DFT results

| Formula | Symmetry | Case | experiment | Functional | Remark | Result |
|---|---|---|---|---|---|---|
| LaCaPTe | R3m | - | - | DFT (r2SCAN) | - | lattice constant a 4.385 angstrom; unit cell dimension c 21.73 angstrom |
| VNi5 intermetallic | C2/m | - | - | PBEsol+DMFT | - | max. long-lived d moment (PM state) 0.174 Bohr magnetons; largest instantaneous d-shell moment m_inst 1.899 Bohr magnetons; quasiparticle mass enhancement 1/Z 1.585 |
| Mn3Si | P4/mmm | Bi substituting for Si, 1 in 8 | - | MACE-MPA-0 (machine-learned potential) | - | substitution energy E_sub 4.21 eV |
| barium hafnium oxide (Ba2HfO4) | I4/mmm | (001) surface plane, 6.7 Å film | - | HSE06@PBE | doubtful: the cell, or its vacuum, may be too small for this result | calculated band gap Eg 3.89 eV |
| Y4SiAs2Se | I-4m2 | P substituting for As (site 2 of 2), 1 in 8 | - | hybrid DFT (HSE06) | - | mean density of states in a window of roughly ±0.4 eV centred on EF 0.116 states/eV per atom |
| rubidium potassium silver antimonide (RbK3Ag2Sb2) | Pm | neutral Sb on the Ag site, 32-atom cell | - | HLE17 | doubtful | calculated largest gap near EF 0.752 eV |
| L12 Rh3V (111) surface | - | 6.5 Å film | - | DFT (PBEsol) | - | WF 5.20 eV |
| Ruddlesden–Popper Ti2Sr3O7 | - | Mo at the Sr position (12-fold site), 16.7% Mo | undoped Ti2Sr3O7 (layered perovskite, I4/mmm): band gap 3.2 eV | DD-r2SCANH | - | calculated largest gap near EF 1.860 eV; calculated energy separation between the highest filled and lowest empty states 1.860 eV; total magnetization of the cell 2 Bohr magnetons; maximum atom-resolved spin moment 1.667 Bohr magnetons |
| Ta2Ru3IrAl2 | P4mm | (110) surface, 4.3 Å film | - | hybrid DFT (HSE06) | - | WF 4.69 eV |
| Hf6In2N | P-3m1 | - | - | r2SCAN+D3(BJ) | - | mean atomic volume 19.2 Å^3/atom |
| hafnium titanium germanide (HfTiGe) | I4/mmm | - | - | DFT (r2SCAN) | - | mean density of states in a window of roughly ±0.4 eV centred on EF 0.834 states/eV per atom |
| nickel cobalt selenide (NiCo2Se4) | I4_1/amd | - | - | DFT (PBEsol) | - | mean density of states in a window of roughly ±0.4 eV centred on EF 0.504 states/eV per atom |
| cobalt platinum fluoride (CoPtF6) | P-31c | - | - | PBEsol+DMFT | - | max. long-lived d moment (PM state) 2.897 Bohr magnetons; largest instantaneous d-shell moment m_inst 2.917 Bohr magnetons |
| yttrium platinum aluminum germanide (Y2Pt3AlGe4) | P-4m2 | Si at the Ge position (site 3 of 3), 1 in 16 | - | hybrid DFT (HSE06) | - | mean density of states in a window of roughly ±0.4 eV centred on EF 0.204 states/eV per atom |
| Nb3Mo3CoAl intermetallic | R3 | neutral N at an interstitial site, 32-atom cell | - | DFT (PBEsol) | - | mean density of states in a window of roughly ±0.4 eV centred on EF 0.959 states/eV per atom; spin polarization P close to the Fermi level -0.10 %; total magnetization of the cell 3.555 Bohr magnetons; maximum atom-resolved spin moment 0.872 Bohr magnetons |
| MgTiCuIn intermetallic | P4mm | - | - | DFT (PBEsol) | without LO-TO splitting | ω_max(Γ) 241 cm-1 |
| Y3ScIn4 intermetallic | P4/mmm | (110) surface plane, 10.3 Å film | - | hybrid DFT (HSE06) | doubtful: it includes the strain energy of another functional's geometry | surface energy 0.93 J/m^2 |
| magnesium vanadium oxide (MgVO3) | Cmcm | - | - | r2SCAN+D3(BJ)-ATM | - | maximum atom-resolved spin moment 0.789 Bohr magnetons |
| Ti2Bi intermetallic | I4/mmm | - | - | r2SCAN+SOC | - | mean density of states in a window of roughly ±0.2 eV centred on EF 1.055 states/eV per atom |
| vysotskite (palladium sulfide) | P4_2/m | Sb at the Pd position (site 2 of 3), 12.5% Sb | - | r2SCAN+SOC | - | calculated energy separation between the highest filled and lowest empty states 0.000 eV |
| CoPdAu2Sn4 intermetallic | C2/m | (010) surface plane, 8.3 Å film | - | MACE-MPA-0 (machine-learned potential) | - | surface energy 0.79 J/m^2 |
| yttrium bromide | - | neutral Y vacancy in a sheet, 32-atom cell | - | DFT-LDA | - | electron affinity χ 6.32 eV |
| TiVMoCo intermetallic | F-43m | neutral Co on the Mo site, 32-atom cell | - | DFT (PBEsol) | - | mean density of states in a window of roughly ±0.4 eV centred on EF 0.900 states/eV per atom; spin polarization P close to the Fermi level 12.29 %; total magnetization of the cell 2.927 Bohr magnetons; maximum atom-resolved spin moment 1.103 Bohr magnetons |
| ZnCdSSe | P3m1 | Cl at the S position (next to 4 Cd), 25% Cl | - | DFT (r2SCAN) | - | lattice constant a 4.041 angstrom; unit cell dimension c 27.97 angstrom; average nearest-neighbor distance at the 4-coordinate dopant site 2.842 angstrom; relative change in volume per atom 3.017 % |
| ZrAuCu intermetallic | P-6m2 | Pd at the Au position, 6.25% Pd | - | HSE03 | - | mean density of states in a window of roughly ±0.4 eV centred on EF 0.574 states/eV per atom |
| ordered GaP0.75As0.25 | P222_1 | neutral Ga vacancy (next to 2 As and 2 P), 32-atom cell, from the pure elements | - | hybrid DFT (HSE06) | doubtful: it includes the strain energy of another functional's geometry | defect formation energy 4.68 eV |
| barium disulfide | C2/c | Te at the S position, 1 in 16 | - | PET-MAD-S 1.6 (machine-learned potential) | - | substitution energy E_sub 0.79 eV |
| cadmium indium oxide (Cd2In2O5) | R3m | (11-20) surface plane, 7.1 Å film | - | hybrid DFT (HSE06) | - | calculated band gap Eg 1.92 eV |
| Hf3RuZn2 intermetallic | P4/mmm | (110) surface plane, 6.9 Å film | - | hybrid DFT (HSE06) | doubtful: it includes the strain energy of another functional's geometry | surface energy 1.98 J/m^2 |
| Fe6SiSn2 | P-62m | - | - | SCAN | - | mean atomic volume 13.8 Å^3/atom |
| barium nickelate | P6_3mc | Zr at the Ba position, 1 in 6 | - | optB86b-vdW | - | total magnetization of the cell 1.999 Bohr magnetons; maximum atom-resolved spin moment 0.455 Bohr magnetons |
| calcium magnesium nitride (Ca3MgN) | Pm-3m | Fe at the Mg position, 1 in 8 | - | DFT (PBEsol) | - | mean density of states in a window of roughly ±0.4 eV centred on EF 0.767 states/eV per atom; spin polarization P close to the Fermi level -12.44 %; total magnetization of the cell 2.794 Bohr magnetons; maximum atom-resolved spin moment 3.130 Bohr magnetons |